Simulation summary

Compound, Symmetry, Case, Theory, Remark, Result
cubic Cu, #225, "freestanding (100) thin film (t = 1.07 nm), 6 atomic layers thick, top surface covered by an ordered fluorine overlayer at 7.8 atoms nm⁻², T = 300 K, current ∥ [011]", PBEsol on rescaled r2SCAN geometries, not checked against measurements, "ballistic conductance divided by width (Gb/W) 7.74 G₀/nm; area-normalized ballistic conductance 0.561 ×10¹⁵ S/m²; per-area ballistic conductance ratio (G/A)/(G/A)_bulk 0.474; σ/σ_bulk in the constant relaxation time approximation with τ = τ_bulk 0.371; G_bal/G_bal,clean along the same crystal direction 0.491"
cubic Pt, #225, "freestanding (110) thin film (t = 0.69 nm), 5-layer slab at 300 K, current in the [11̄0] direction", RPBE on rescaled PBEsol geometries, not checked against measurements, ballistic electrical conductance per unit width with a rigid -0.2 eV shift of the Fermi level 15.3 G₀/nm; ballistic electrical conductance per unit width with a rigid -0.1 eV shift of the Fermi level 16.6 G₀/nm; ballistic electrical conductance per unit width with a rigid +0.1 eV shift of the Fermi level 15.6 G₀/nm; ballistic electrical conductance per unit width with a rigid +0.2 eV shift of the Fermi level 14.6 G₀/nm
TiN, Fm-3m, "free-standing 0.64 nm thick (100) film, 3 atomic layers, with 5.6 F atoms/nm² adsorbed in an ordered layer on the top face, 300 K, current along [001]", RPBE on rescaled r2SCAN geometries, not checked against measurements, ballistic electrical conductance per unit width with a rigid -0.2 eV shift of the Fermi level 7.03 G₀/nm; ballistic electrical conductance per unit width with a rigid -0.1 eV shift of the Fermi level 6.81 G₀/nm; ballistic electrical conductance per unit width with a rigid +0.1 eV shift of the Fermi level 6.88 G₀/nm; ballistic electrical conductance per unit width with a rigid +0.2 eV shift of the Fermi level 7.96 G₀/nm
cubic RhSi, #198, "freestanding (111) thin film (t = 0.81 nm), 12 atomic layers thick, inequivalent surfaces, Rh termination on top, cleaved 0.81 Å above the next Si plane, current in the [12̄1] direction at 300 K", RPBE on rescaled r2SCAN geometries, not checked against measurements; very sensitive to the Fermi level, ballistic electrical conductance per unit width with a rigid -0.2 eV shift of the Fermi level 2.76 G₀/nm; ballistic electrical conductance per unit width with a rigid -0.1 eV shift of the Fermi level 3.66 G₀/nm; ballistic electrical conductance per unit width with a rigid +0.1 eV shift of the Fermi level 1.02 G₀/nm; ballistic electrical conductance per unit width with a rigid +0.2 eV shift of the Fermi level 0.150 G₀/nm
cubic NiAl, #221, "freestanding (100) thin film (t = 1.29 nm), conduction along [011] at 300 K, ordered array of 6.1 hydrogen adatoms per nm² on the upper face of 9 atomic layers ending in aluminum on both sides", r²SCAN, not checked against measurements, ballistic electrical conductance per unit width with a rigid -0.2 eV shift of the Fermi level 15.6 G₀/nm; ballistic electrical conductance per unit width with a rigid -0.1 eV shift of the Fermi level 14.9 G₀/nm; ballistic electrical conductance per unit width with a rigid +0.1 eV shift of the Fermi level 14.3 G₀/nm; ballistic electrical conductance per unit width with a rigid +0.2 eV shift of the Fermi level 14.1 G₀/nm
hexagonal Co, #194, "freestanding (101̄0) thin film (t = 1.06 nm), 10 atomic layers, both surfaces Co-terminated and cleaved 0.71 Å above the next layer, T = 300 K, transport along [12̄10]", r2SCAN on rescaled PBEsol geometries, not checked against measurements, ballistic conductance divided by width (Gb/W) 16.5 G₀/nm; area-normalized ballistic conductance 1.19 ×10¹⁵ S/m²; per-area ballistic conductance ratio (G/A)/(G/A)_bulk 1.12; σ/σ_bulk in the constant relaxation time approximation with τ = τ_bulk 1.11; relative contribution of the majority spin channel to the total ballistic conductance 49 %
tetragonal WSi₂, #139, "freestanding (001) thin film (t = 0.39 nm), 3 atomic layers thick, terminated on each side by Si 1.29 Å above the next W plane before relaxation, current in the [110] direction at 300 K", PBEsol on rescaled r2SCAN geometries, not checked against measurements; a lower magnetic state may have been missed, ballistic electrical conductance per unit width with a rigid -0.2 eV shift of the Fermi level 6.58 G₀/nm; ballistic electrical conductance per unit width with a rigid -0.1 eV shift of the Fermi level 7.96 G₀/nm; ballistic electrical conductance per unit width with a rigid +0.1 eV shift of the Fermi level 7.12 G₀/nm; ballistic electrical conductance per unit width with a rigid +0.2 eV shift of the Fermi level 7.26 G₀/nm
cubic Ir, #225, "freestanding (110) thin film (t = 1.09 nm), 8 atomic layers thick, top surface covered by an ordered hydrogen overlayer at 9.5 atoms nm⁻², T = 300 K, current ∥ [001]", PBEsol on rescaled r2SCAN geometries, not checked against measurements, ballistic conductance divided by width (Gb/W) 14.9 G₀/nm; area-normalized ballistic conductance 1.06 ×10¹⁵ S/m²; per-area ballistic conductance ratio (G/A)/(G/A)_bulk 0.516; σ/σ_bulk in the constant relaxation time approximation with τ = τ_bulk 0.238
hexagonal Ru, #194, "freestanding (0001) thin film (t = 1.71 nm), 8 atomic layers thick, top surface covered by an ordered hydrogen overlayer at 7.9 atoms nm⁻², T = 300 K, current ∥ [11̄00]", PBEsol on rescaled r2SCAN geometries, not checked against measurements, ballistic electrical conductance per unit width with a rigid -0.2 eV shift of the Fermi level 31.0 G₀/nm; ballistic electrical conductance per unit width with a rigid -0.1 eV shift of the Fermi level 31.4 G₀/nm; ballistic electrical conductance per unit width with a rigid +0.1 eV shift of the Fermi level 31.2 G₀/nm; ballistic electrical conductance per unit width with a rigid +0.2 eV shift of the Fermi level 32.8 G₀/nm
IrSi, Pnma, "free-standing 0.83 nm thick (100) film, 9 atomic layers, both faces Si-terminated and cut 1.00 Å above the next Ir layer, 300 K, current along [010]", PBEsol + non-self-consistent spin-orbit coupling on rescaled r2SCAN geometries, not checked against measurements, ballistic electrical conductance per unit width with a rigid -0.2 eV shift of the Fermi level 5.13 G₀/nm; ballistic electrical conductance per unit width with a rigid -0.1 eV shift of the Fermi level 4.81 G₀/nm; ballistic electrical conductance per unit width with a rigid +0.1 eV shift of the Fermi level 4.95 G₀/nm; ballistic electrical conductance per unit width with a rigid +0.2 eV shift of the Fermi level 6.00 G₀/nm
cubic CoSi₂, #225, "freestanding (110) thin film (t = 1.13 nm), 6 atomic layers thick, top surface covered by an ordered oxygen overlayer at 5 atoms nm⁻², T = 300 K, current ∥ [11̄0]", PBEsol on rescaled r2SCAN geometries, not checked against measurements, "ballistic conductance divided by width (Gb/W) 8.85 G₀/nm; area-normalized ballistic conductance 0.609 ×10¹⁵ S/m²; per-area ballistic conductance ratio (G/A)/(G/A)_bulk 0.757; σ/σ_bulk in the constant relaxation time approximation with τ = τ_bulk 0.495; G_bal/G_bal,clean along the same crystal direction 0.922"
cubic IrAl, #221, "freestanding (110) thin film (t = 0.64 nm), 3 atomic layers thick, top surface covered by an ordered fluorine overlayer at 7.9 atoms nm⁻², T = 300 K, current ∥ [11̄0]", PBEsol + non-self-consistent spin-orbit coupling on rescaled r2SCAN geometries, not checked against measurements, ballistic electrical conductance per unit width with a rigid -0.2 eV shift of the Fermi level 4.69 G₀/nm; ballistic electrical conductance per unit width with a rigid -0.1 eV shift of the Fermi level 4.23 G₀/nm; ballistic electrical conductance per unit width with a rigid +0.1 eV shift of the Fermi level 3.04 G₀/nm; ballistic electrical conductance per unit width with a rigid +0.2 eV shift of the Fermi level 2.89 G₀/nm
W, Im-3m, "free-standing 0.48 nm thick (100) film, 3 atomic layers, 300 K, current along [001]", RPBE on rescaled r2SCAN geometries, not checked against measurements; functionals differ widely on its moments, ballistic conductance divided by width (Gb/W) 10.9 G₀/nm; area-normalized ballistic conductance 1.76 ×10¹⁵ S/m²; per-area ballistic conductance ratio (G/A)/(G/A)_bulk 1.95; σ/σ_bulk in the constant relaxation time approximation with τ = τ_bulk 1.31; relative contribution of the majority spin channel to the total ballistic conductance 63 %
TaP, I41md, "free-standing 1.09 nm thick (112) film, 10 atomic layers, unlike faces with the top one Ta-terminated, 300 K, current along [11-1]", PBEsol + non-self-consistent spin-orbit coupling on rescaled r2SCAN geometries, not checked against measurements; functionals differ widely on its moments, ballistic conductance divided by width (Gb/W) 2.25 G₀/nm; area-normalized ballistic conductance 0.162 ×10¹⁵ S/m²; per-area ballistic conductance ratio (G/A)/(G/A)_bulk 6.86; σ/σ_bulk in the constant relaxation time approximation with τ = τ_bulk 3.92
hexagonal MoP, #187, "freestanding (0001) thin film (t = 0.8 nm), conduction along [112̄0] at 300 K, ordered array of 5.5 hydrogen adatoms per nm² on the upper face of 5 atomic layers ending in molybdenum on both sides", r²SCAN, "not checked against measurements; magnetic here, unlike the bulk, perhaps spuriously; functionals differ widely on its moments", "ballistic conductance divided by width (Gb/W) 5.63 G₀/nm; area-normalized ballistic conductance 0.549 ×10¹⁵ S/m²; per-area ballistic conductance ratio (G/A)/(G/A)_bulk 0.916; σ/σ_bulk in the constant relaxation time approximation with τ = τ_bulk 0.418; relative contribution of the majority spin channel to the total ballistic conductance 36 %; G_bal/G_bal,clean along the same crystal direction 0.792"
cubic Mo, #229, "freestanding (100) thin film (t = 1.73 nm), 11-layer slab at 300 K, current in the [011] direction", r²SCAN, not checked against measurements, ballistic conductance divided by width (Gb/W) 19.3 G₀/nm; area-normalized ballistic conductance 0.861 ×10¹⁵ S/m²; per-area ballistic conductance ratio (G/A)/(G/A)_bulk 0.748; σ/σ_bulk in the constant relaxation time approximation with τ = τ_bulk 0.409
cubic CoAl, #221, "freestanding (111) thin film (t = 3.02 nm), conduction along [12̄1] at 300 K, 37 layers of atoms, each face ending in aluminum", RPBE on rescaled PBEsol geometries, not checked against measurements, ballistic electrical conductance per unit width with a rigid -0.2 eV shift of the Fermi level 15.7 G₀/nm; ballistic electrical conductance per unit width with a rigid -0.1 eV shift of the Fermi level 16.0 G₀/nm; ballistic electrical conductance per unit width with a rigid +0.1 eV shift of the Fermi level 16.2 G₀/nm; ballistic electrical conductance per unit width with a rigid +0.2 eV shift of the Fermi level 19.9 G₀/nm
RuSi, Pm-3m, "free-standing 0.76 nm thick (111) film, 9 atomic layers, both faces Si-terminated, 300 K, current along [10-1]", PBEsol on rescaled r2SCAN geometries, not checked against measurements, ballistic electrical conductance per unit width with a rigid -0.2 eV shift of the Fermi level 7.41 G₀/nm; ballistic electrical conductance per unit width with a rigid -0.1 eV shift of the Fermi level 7.20 G₀/nm; ballistic electrical conductance per unit width with a rigid +0.1 eV shift of the Fermi level 6.03 G₀/nm; ballistic electrical conductance per unit width with a rigid +0.2 eV shift of the Fermi level 3.89 G₀/nm
cubic Rh, #225, "freestanding (100) thin film (t = 1.14 nm), 6 atomic layers thick, top surface covered by an ordered oxygen overlayer at 6.9 atoms nm⁻², T = 300 K, current ∥ [001]", RPBE on rescaled r2SCAN geometries, not checked against measurements, "ballistic conductance divided by width (Gb/W) 21.2 G₀/nm; area-normalized ballistic conductance 1.42 ×10¹⁵ S/m²; per-area ballistic conductance ratio (G/A)/(G/A)_bulk 0.609; σ/σ_bulk in the constant relaxation time approximation with τ = τ_bulk 0.357; G_bal/G_bal,clean along the same crystal direction 0.771"
orthorhombic TiSi, #62, "freestanding (100) thin film (t = 1.3 nm), 16 atomic layers thick, terminated on each side by Ti 0.86 Å above the next Si plane before relaxation, current in the [001] direction at 300 K", PBEsol on rescaled r2SCAN geometries, not checked against measurements; very sensitive to the Fermi level, ballistic electrical conductance per unit width with a rigid -0.2 eV shift of the Fermi level 5.55 G₀/nm; ballistic electrical conductance per unit width with a rigid -0.1 eV shift of the Fermi level 5.55 G₀/nm; ballistic electrical conductance per unit width with a rigid +0.1 eV shift of the Fermi level 4.73 G₀/nm; ballistic electrical conductance per unit width with a rigid +0.2 eV shift of the Fermi level 6.39 G₀/nm
Ag, Fm-3m, "free-standing 1.19 nm thick (111) film, 5 atomic layers, 300 K, current along [1-21]", PBEsol + non-self-consistent spin-orbit coupling on rescaled r2SCAN geometries, not checked against measurements, ballistic conductance divided by width (Gb/W) 13.0 G₀/nm; area-normalized ballistic conductance 0.863 ×10¹⁵ S/m²; per-area ballistic conductance ratio (G/A)/(G/A)_bulk 0.974; σ/σ_bulk in the constant relaxation time approximation with τ = τ_bulk 0.954
cubic RuAl, #221, "freestanding (100) thin film (t = 1.94 nm), conduction along [010] at 300 K, 13 layers of atoms, each face ending in aluminum", PBEsol + non-self-consistent spin-orbit coupling on rescaled r2SCAN geometries, not checked against measurements, ballistic electrical conductance per unit width with a rigid -0.2 eV shift of the Fermi level 30.4 G₀/nm; ballistic electrical conductance per unit width with a rigid -0.1 eV shift of the Fermi level 28.1 G₀/nm; ballistic electrical conductance per unit width with a rigid +0.1 eV shift of the Fermi level 22.5 G₀/nm; ballistic electrical conductance per unit width with a rigid +0.2 eV shift of the Fermi level 19.6 G₀/nm
cubic NiSi₂, #225, "freestanding (111) thin film (t = 0.62 nm), 6-atomic-layer slab, both surfaces Si-terminated, unrelaxed spacing of 0.78 Å to the subsurface Ni layer, ordered N adlayer (8 atoms/nm²) on the top surface, T = 300 K, transport along [101̄]", r²SCAN, not checked against measurements; the adsorbed layer is unstable against desorbing as molecules, ballistic electrical conductance per unit width with a rigid -0.2 eV shift of the Fermi level 3.94 G₀/nm; ballistic electrical conductance per unit width with a rigid -0.1 eV shift of the Fermi level 3.63 G₀/nm; ballistic electrical conductance per unit width with a rigid +0.1 eV shift of the Fermi level 3.27 G₀/nm; ballistic electrical conductance per unit width with a rigid +0.2 eV shift of the Fermi level 3.07 G₀/nm
tetragonal MoSi₂, #139, "freestanding (110) thin film (t = 1.13 nm), 5-layer slab at 300 K, current in the [11̄0] direction", r²SCAN, not checked against measurements, ballistic electrical conductance per unit width with a rigid -0.2 eV shift of the Fermi level 4.26 G₀/nm; ballistic electrical conductance per unit width with a rigid -0.1 eV shift of the Fermi level 4.65 G₀/nm; ballistic electrical conductance per unit width with a rigid +0.1 eV shift of the Fermi level 6.25 G₀/nm; ballistic electrical conductance per unit width with a rigid +0.2 eV shift of the Fermi level 7.86 G₀/nm